DFT (r2SCAN) run on tetragonal Hf3GeO8 in I-42m, no. 121 finished: density = 9.43 g/cm³, energy above competing phases = 12 meV/atom, cohesive energy = 7.11 eV/atom
DFT (r2SCAN) run on Zr3N2 in R-3c finished: density = 6.93 g/cm³, energy above competing phases = 31 meV/atom, cohesive energy = 6.91 eV/atom, states at Fermi level = 0.38 per eV per atom
DFT (r2SCAN) run on GaSiO3 in P-31m finished: density = 4.24 g/cm³, energy above competing phases = 59 meV/atom, cohesive energy = 5.67 eV/atom
DFT (r2SCAN) run on Y2GaGe6 in C2/m, no spin finished: density = 6.19 g/cm³, cohesive energy = 4.22 eV/atom, states at Fermi level = 0.278 per eV per atom